Computed values

With LDA, we obtain for neutral Sn on the Ge site (site 2 of 4) in monoclinic SnGe4SeTe4 (Cm) (30-atom cell, from the pure elements) (remark: doubtful: it includes the strain energy of another functional's geometry) an E_form of -0.35 eV.